DFT results

monoclinic V$_2$SrO$_6$ [C2/m, No. 12]; HSE; formation energy per atom: -2.69 eV/atom
NbTiGe [I4/mmm]; MS-PBEl; formation energy per atom: -0.56 eV/atom